Calculated properties

| Compound | Case | Theory | Remark | ΔBE(Hf 4f7/2) vs. the substrate peak [eV] |
|---|---|---|---|---|
| bare monoclinic HfO2(001) | surface Hf atom (bonded to 4 O and 2 H, and to Si of the adsorbate; 0.8 Å below the adsorbate-free surface's top heavy atom) beside intact adsorbed trisilylamine, coverage 0.95 per nm² | HSE06 ΔSCF on r2SCAN+rVV10 geometries | its lab check passed, but had no case like this; the surface is metastable, as it has a lower form; at best metastable, as a reacted form is lower; a bond of the surface opens; less sure for a transition metal in a compound | -0.14 |